First-principles data

1. TaNb3Ni2 [Amm2], -0.8% biaxial strain in the (100) plane: DFT-PBEsol electronic DOS in a window of about ±0.2 eV centered on the Fermi energy 0.815 states/eV per atom, E(ε) − E(0) 0.961 meV per atom, half-trace of the in-plane stress tensor (compression negative) -1.237 GPa